VBaSi2O7 (Cmcm) was studied in r2SCAN+U and HSE06, where its ε(0) equals 7.3.